Computed values

| Crystal | Case | Method | Remark | Result |
|---|---|---|---|---|
| MoF₅* + Al* → MoF₄* + AlF* on Mo(110) (14.3 Al/nm² precoverage) | in-plane cell area 1.12 nm² | harmonic transition-state theory on optB88-vdW//rev-vdW-DF2 | the same calculation in rev-vdW-DF2 missed its lab check on clean surfaces' barriers; an adsorbed state may be short-lived; it may split as it lands; may be too fast, as any rise to the separated fragments isn't counted | log10 of the forward rate constant in s⁻¹ at 200 °C, per site at unit coverages 7.6; log10 of the forward rate constant in s⁻¹ at 300 °C, per site at unit coverages 8.6; log10 of the forward rate constant in s⁻¹ at 400 °C, per site at unit coverages 9.3 |
| the reaction CH3OH* → CH2OH* + H* on Ir(100) | - | harmonic transition-state theory on optB88-vdW//rev-vdW-DF2 | the same calculation in rev-vdW-DF2 missed its lab check on barriers | log10 of the forward rate coefficient in s⁻¹ at 200 °C 6.6; log10 of the forward rate coefficient in s⁻¹ at 300 °C 7.5; log10 of the forward rate coefficient in s⁻¹ at 400 °C 8.1; log10 of the reverse rate constant in s⁻¹ at 300 °C, per site at unit coverages 3.9; log10 of the reaction probability per gas-surface collision at 300 °C -2.3 |
| elementary step CH₃OH* → CH₃O* + H* on PF₃-covered Ru(0001) with 2.9 preadsorbed PF₃ per nm² | in-plane cell area 1.02 nm² | harmonic transition-state theory on optB88-vdW//rev-vdW-DF2 | the same calculation in rev-vdW-DF2 missed its lab check on clean surfaces' barriers | log10 of the forward rate coefficient in s⁻¹ at 200 °C 4.9; log10 of the forward rate coefficient in s⁻¹ at 300 °C 6.3; log10 of the forward rate coefficient in s⁻¹ at 400 °C 7.3; log10 of the reverse rate constant in s⁻¹ at 300 °C, per site at unit coverages 1.8 |
| cyclo[C(CH)CHCHCHCH]* + O* → cyclo[C(C)CHCHCHCH]* + OH* on Rh(100) | - | harmonic transition-state theory on r²SCAN+rVV10//rev-vdW-DF2 | the same calculation in rev-vdW-DF2 missed its lab check on barriers | log10 of the forward rate constant in s⁻¹ at 200 °C, per site at unit coverages 1.2; log10 of the forward rate constant in s⁻¹ at 300 °C, per site at unit coverages 3.2; log10 of the forward rate constant in s⁻¹ at 400 °C, per site at unit coverages 4.6; log10 of the reverse rate constant in s⁻¹ at 300 °C, per site at unit coverages 2.1 |